r²SCAN+rVV10 predicts that SO$_3$ (sulfur trioxide) (P2$_1$/c) has a formation enthalpy of -1.2 eV/atom. In the lab, it shows a formation enthalpy of -105.92 kcal/mol (β, 298 K).